Crystal & Case & Method & Hf-O distance (bond that the reaction breaks) [Å] & Hf-O Mayer bond order (bond that the reaction breaks) & Al-Cl distance (bond that the reaction breaks) [Å] & Al-Cl Mayer bond order (bond that the reaction breaks) & Hf-Cl distance (bond that the reaction forms) [Å] & Hf-Cl Mayer bond order (bond that the reaction forms) \\
\hline
an intermediate of the gas-phase ligand exchange Hf(CH3O)4 + AlCl3 → Hf(CH3O)3Cl + Al(CH3O)Cl2 & singlet, with both the old and the new bonds & ωB97X-D3(BJ) & 2.14 & 0.50 & 2.18 & 0.86 & 2.75 & 0.31 \\